First-principles data

* P63/mmc Cd(0001) on I-42d AgGaS2(103): r²SCAN+rVV10 shortest interatomic distance across the interface 2.52 Å, interface dipole (ID) -2.01 eV
* chalcopyrite CuAlTe2(001) covered by B1 MgO(100): r²SCAN+rVV10 shortest interatomic distance across the interface 3.10 Å, interface dipole (ID) -0.230 eV
* Fm-3m Al(100) on P3121 Te(10-10): r²SCAN+rVV10 shortest interatomic distance across the interface 2.66 Å, interface dipole (ID) -0.275 eV
* P21/m MoTe2(001) on P63/mmc YSF(0001): r²SCAN+rVV10 shortest interatomic distance across the interface 3.18 Å, interface dipole (ID) -0.505 eV
* polar orthorhombic ZrO2(110) covered by cubic MgPd(110), lattice match 2: r²SCAN+rVV10 shortest interatomic distance across the interface 2.01 Å, interface dipole (ID) 1.29 eV
* orthorhombic SnS(100) covered by cubic SrMg(110): r²SCAN+rVV10 shortest interatomic distance across the interface 2.51 Å, interface dipole (ID) -0.831 eV
* Cmmm Ta5B6(010) on Fm-3m Cu(100): r²SCAN+rVV10 shortest interatomic distance across the interface 2.01 Å
* trigonal IrGe4(10-11) covered by orthorhombic Ta5B6(010): r²SCAN+rVV10 shortest interatomic distance across the interface 2.06 Å
* B1 LiH(100) covered by cubic ErSb(100): r²SCAN+rVV10 shortest interatomic distance across the interface 2.38 Å, interface dipole (ID) 1.28 eV
* cubic ZnS(110) covered by hexagonal C(0001): r²SCAN+rVV10 shortest interatomic distance across the interface 3.35 Å, interface dipole (ID) -0.242 eV
* monoclinic Rb2PaF7(20-1) covered by tetragonal ZrSiS(001): r²SCAN+rVV10 shortest interatomic distance across the interface 2.25 Å, interface dipole (ID) 0.360 eV
* orthorhombic Ag3PS4(010) covered by face-centered cubic Pt(111): r²SCAN+rVV10 shortest interatomic distance across the interface 2.25 Å, interface dipole (ID) 0.597 eV